| Crystal | System | Theory | Remark | Result |
|---|---|---|---|---|
| decomposition of surface-bound MoO₂Cl₂ to surface-bound MoOCl₂ and O on Mo(110) with 3.6 coadsorbed C₂H₅ per nm² | 1.12 nm² cell | optB88-vdW//rev-vdW-DF2 | the same calculation in rev-vdW-DF2 missed its lab check on clean surfaces' barriers; the layer rearranges into a higher form than its reference, and a lower one may exist; it may split as it lands | E_a from the adsorbed reactant 0.09 eV |
| I loss from adsorbed SiH₂I₂ to give SiH₂I* and I* on the Ni/Si termination of NiSi(111) after preadsorption of 6.9 Cl atoms nm⁻² | 1.16 nm² cell | RPBE//rev-vdW-DF2 | it may split as it lands; the barrier may be too low, as DFT didn't follow the whole path; the reactant is unbound in this method, so this means little | E_a from the adsorbed reactant 2.02 eV |
| reaction Ru(C2H5)Cp(CO)2* → Ru(C2H5)(CO)2* + (Cp)* on Ru(10-15) precovered with 4.1 C2H5 per nm² | 1.69 nm² cell | optB88-vdW//rev-vdW-DF2 | the same calculation in rev-vdW-DF2 missed its lab check on clean surfaces' barriers; the barrier may be far too high, as the path may not begin at the reactant's lowest pose; the saddle has no imaginary mode on a rigid slab; DFT didn't follow the whole path | E_a from the adsorbed reactant 0.95 eV |
| the reaction N2H4* → 2 NH2* on Rh(211) precovered with 1.7 (Cp) per nm² | 1.78 nm² cell | rev-vdW-DF2 | this method missed its lab check on clean surfaces' barriers; the search may have missed a lower arrangement of the layer | E_a from the adsorbed reactant 0.33 eV; reverse activation barrier from the separately adsorbed products 2.58 eV |